Simulation summary

| compound | space group | system | method | result |
|---|---|---|---|---|
| Ca4ZrN4 | #2 | (01-1) surface, terminated by Ca over N and Ca | r2SCAN | surface formation energy 1.05 J m-2 |
| IrGa3 | #136 | (100) surface, terminated by a half-occupied layer of Ga over 2 Ga and Ir, from the bulk band edges | HSE06 | EA 4.19 eV |
| zinc-blende SiGe | F-43m | vacancy of Si next to interstitial H, an ordered alloy | HSE06 | pairing energy (V(Si)^0 + H(i)^+ ⇌ (V(Si)–H(i))^+, energy released on pairing) 1.62 eV; pairing energy (V(Si)^- + H(i)^+ ⇌ (V(Si)–H(i))^0, energy released on pairing) 1.89 eV; pairing energy (V(Si)^0 + H(i)^- ⇌ (V(Si)–H(i))^-, energy released on pairing) 2.07 eV; pairing energy (V(Si)^- + H(i)^- ⇌ (V(Si)–H(i))^2-, energy released on pairing) 1.59 eV; pairing energy (V(Si)^2- + H(i)^- ⇌ (V(Si)–H(i))^3-, energy released on pairing) 1.37 eV |
| Ca3Fe4V6O24 | #2 | (010) surface, terminated by O over FeO2 | r2SCAN+U | ESS − EV (filled surface states) 0.27 eV; offset of the empty surface band minimum below the bulk CBM 0.17 eV; directionally averaged tensile surface stress 2.1 N/m |